{"formula": "Zr3ON", "sg": "No. 12", "case": "spin-orbit: if heavy", "xc": "r²SCAN with the coupling to phonons", "linear specific heat coefficient γ_el (r2SCAN, incl. any SOC correction) [mJ/(mol K²)]": 8.81}
{"formula": "Y4C7", "sg": "P21/c", "xc": "HSE06", "computed E_gap [eV]": 1.2}
{"formula": "Lu2Si2O7", "sg": "No. 12", "xc": "r²SCAN", "magnetization M [Bohr magnetons per atom]": 0.0}
{"formula": "Mg3NiO4", "sg": "No. 221", "xc": "HSE06", "frequency of the highest optical mode at Γ calculated with the HSE06 hybrid functional, neglecting LO–TO splitting [1/cm]": 542, "HSE06 integrated intensity of the strongest infrared band [km/mol per formula unit]": 2685, "HSE06 total integrated infrared absorption intensity per unit volume [km/mol per Å³]": 64.00, "HSE06 intensity of the strongest IR band as a share of the total IR intensity [%]": 57, "position of the strongest IR peak (HSE06) [1/cm]": 414}
{"formula": "BaCuScS3", "sg": "Cmcm", "xc": "phonons at Γ and the response to a field (r²SCAN)", "static permittivity entered in the AMSET transport calculation": 17.5, "ħω_po [meV]": 34}
{"formula": "MgNi2F6", "sg": "No. 136", "case": "temperature: 300, grain: 20, mass of: Mg, mass: 58.7", "xc": "Boltzmann equation in r²SCAN+U, with Mg's mass set to 58.7", "remark": "without scattering by spins", "r2SCAN+U phonon thermal conductivity in the b direction at 300 K from the Boltzmann transport equation with one element's atomic mass changed [W m⁻¹ K⁻¹]": 13.26, "c-axis lattice thermal conductivity at 300 K from the Boltzmann transport equation in r2SCAN+U with the atomic mass of one element modified [W m⁻¹ K⁻¹]": 20.07, "r2SCAN+U mean phonon thermal conductivity κ_ph from the Boltzmann transport equation for 20 nm grains at 300 K with the mass of one atomic species altered [W m⁻¹ K⁻¹]": 6.98}
{"formula": "Tm3NiSi3", "sg": "C2/m", "xc": "r²SCAN", "mean atomic volume [Å³/atom]": 19}
{"formula": "Bi3FeMo2O12", "sg": "C2/c", "xc": "r²SCAN", "computed E_gap [eV]": 2.2}